According to PBE0-D3(BJ)//ωB97X-D3(BJ), the gas-phase dissociation InMe2(iPr) → InMe2 + iPr (remark: not checked against measurements) has a bond cleavage energy at 0 K of 2.13 eV.
At the ωB97M-V//ωB97X-D3(BJ) level, the vapor-phase elimination of atomic H from SiH2(NCO) to give SiH(NCO) (remark: not checked against measurements) shows a bond cleavage energy at 0 K of 2.40 eV.
At the CCSD(T)//ωB97X-D3(BJ) level, the vapor-phase elimination of atomic I from PbI3 to give PbI2 (remark: not checked against measurements) shows a bond cleavage energy at 0 K of 0.50 eV.
According to CCSD(T)//ωB97X-D3(BJ), the gas-phase diatomic AsN dissociating to As + N (parent molecule: arsenic mononitride) (remark: not checked against measurements) has a bond cleavage energy at 0 K of 4.75 eV.
According to PBE0-D3(BJ)//ωB97X-D3(BJ), the gas-phase dissociation SiF(OH)3 → SiF(OH)2 + OH (remark: not checked against measurements) has a bond cleavage energy at 0 K of 5.64 eV.
At the r2SCAN-D4//ωB97X-D3(BJ) level, the gas-phase dissociation EtOH → CH3CHOH + H (parent molecule: ethanol) (remark: not checked against measurements) shows a bond cleavage energy at 0 K of 3.76 eV.
According to CCSD(T)//ωB97X-D3(BJ), the gas-phase dissociation TiCpMe2 → TiMe2 + Cp (remark: not checked against measurements) has a bond cleavage energy at 0 K of 4.44 eV.
According to CCSD(T)//ωB97X-D3(BJ), the gas-phase dissociation Et2S → CH3CH2SCH2 + CH3 (parent molecule: diethyl sulfide) (remark: not checked against measurements) has a bond cleavage energy at 0 K of 3.44 eV.
According to PBE0-D3(BJ)//ωB97X-D3(BJ), cleavage of the YBr2–NH2 bond in gas-phase YBr2(NH2) (remark: not checked against measurements) has a bond cleavage energy at 0 K of 4.24 eV.
At the PBE0-D3(BJ)//ωB97X-D3(BJ) level, the gas-phase dissociation SeEtCl → SeCl + C2H5 (remark: not checked against measurements) shows a bond cleavage energy at 0 K of 2.54 eV.
According to B2GP-PLYP-D3(BJ)//ωB97X-D3(BJ), the gas-phase dissociation BF3(thf) → BF3 + THF (thf: tetrahydrofuran) (remark: not checked against measurements) has a bond cleavage energy at 0 K of 0.71 eV.
At the PBE0-D3(BJ)//ωB97X-D3(BJ) level, the reaction Ge(SiH3)(g) → Ge(g) + SiH3(g) (remark: not checked against measurements; an atom's spin-orbit lowering may be too small) shows a bond cleavage energy at 0 K of 2.36 eV.
According to PBE0-D3(BJ)//ωB97X-D3(BJ), the gas-phase dissociation ZnMe(NEt2) → ZnMe + NEt2 (remark: not checked against measurements) has a bond cleavage energy at 0 K of 2.91 eV.
At the r2SCAN-D4//ωB97X-D3(BJ) level, the gas-phase dissociation Zr(OEt) → Zr + OEt (remark: not checked against measurements; an atom's spin-orbit lowering may be too small; a structure keeps a stray imaginary mode) shows a bond cleavage energy at 0 K of 4.68 eV.
According to PBE0-D3(BJ)//ωB97X-D3(BJ), cleavage of the GeH2(NH2)–NH2 bond in gas-phase GeH2(NH2)2 (remark: not checked against measurements) has a bond cleavage energy at 0 K of 3.45 eV.
According to PBE0-D3(BJ)//ωB97X-D3(BJ), the gas-phase dissociation InH(NMe2)2 → In(NMe2)2 + H (remark: not checked against measurements) has a bond cleavage energy at 0 K of 2.80 eV.